Simulation summary

| crystal | symmetry | case | method | remark | result |
|---|---|---|---|---|---|
| monoclinic CsRb₃TeSSe₄ | Cm, no. 8 | - | HSE06 | - | energy of mixing from Rb4TeSSe4 and Cs4TeSSe4 in the Cm structure -0.885 meV/atom |
| orthorhombic V₆Mo₅In | Immm, no. 71 | - | SevenNet-l3i5 (machine-learned potential) | - | elastic Debye temperature 309.8 K |
| triclinic MgCd₅HgTe₇ | P1, no. 1 | I_Te (site 5 of 7), 1-in-14 replacement | r2SCAN | - | substitution energy 0.76 eV |
| Ti5V3N2 | I4/mmm | - | PET-OMAD-S (machine-learned potential) | - | shear modulus (Hill average) 74.66 GPa; Young's modulus (Hill average) 197.9 GPa; highest zone-centre vibration of the computed cell 689.5 cm⁻¹; Poisson's ratio (Hill average) 0.325; longitudinal speed of sound in a polycrystal 7.366 km/s; transverse speed of sound in a polycrystal 3.749 km/s |
| tetragonal Ga₂Sn₂Bi | P4/mbm, no. 127 | (100) slab, 8.5 Å slab | LDA | doubtful: it includes the strain energy of another functional's geometry | surface energy 0.50 J/m² |
| orthorhombic Hf₂Nb₂CN₂ | Imm2, no. 44 | (100) slab, 8.8 Å slab | HSE06 | - | density of states within about 0.2 eV of the Fermi level 0.294 states/eV per atom |
| MgY3Ir2 | P4/mmm | (110) surface, 9.8 Å film | r2SCAN | - | mean distance to the nearest neighbour 2.895 Å; distance between the film's outermost nuclei 7.509 Å; shortest distance between two atoms 2.720 Å |
| monoclinic Ti₆MoCo₅ | C2/m, no. 12 | Ir_Co (site 2 of 3), 1-in-15 replacement | r2SCAN | - | spin polarisation near the Fermi level 55.12 %; largest spin moment on one atom 1.366 μB |
| trigonal Lu₂SnCl₂ | P3̄m1, no. 164 | 2D sheet, 1L nanosheet | optB88-vdW | - | formation energy -1.52 eV per atom |
| orthorhombic Ti₂TaSi₆ | C222, no. 21 | (001) slab, 19.6 Å slab | HSE03 | - | calculated band gap 0.00 eV |
| orthorhombic AgPtCuAl₅ | Cmcm, no. 63 | - | PBEsol | - | formation energy -0.25 eV per atom |
| GeSeTe | P3m1 | - | LDA | - | density of states within about 0.2 eV of the Fermi level 0.563 states/eV per atom; mean Fermi velocity 6.818 10⁵ m/s; shear modulus (Hill average) 9.52 GPa; Young's modulus (Hill average) 26.83 GPa; elastic constant C11 75.95 GPa; elastic constant C12 49.52 GPa |
| Bi₂Sb₄S₄Te₅ | - | Ge_Bi (next to 2 S and 4 Te) in a sheet, 1-in-4 replacement | LDA | - | work function 5.15 eV |
| triclinic Cr₃OsS₄ | P1̄, no. 2 | - | PBEsol | - | bulk modulus 180 GPa |
| monoclinic BePbZn₆S₈ | Cm, no. 8 | neutral V_Zn (site 2 of 6), 32 atoms per supercell | r2SCAN | - | mean outward shift of the defect site's first shell of neighbours -0.043 Å; largest shift of a host atom 0.230 Å |
| orthorhombic Cu₂Te (cuprous telluride) | Cmcm, no. 63 | neutral V_Cu (10-fold site), 36 atoms per supercell | r2SCAN | - | density of states within about 0.4 eV of the Fermi level 0.404 states/eV per atom |